| crystal | case | functional | remark | minimum segregation energy over all sites, relative to the most stable bulk Ir site (negative if bound) [eV] |
|---|---|---|---|---|
| Sn at the Σ5 (001) twist grain boundary in fcc Ir | 1.35 solute atoms per nm² | r²SCAN | this method missed its lab check | -0.86 |